When Co4Ga3Zn [P4/mmm] is calculated with HSE06, the computed E_g is 0.00 eV.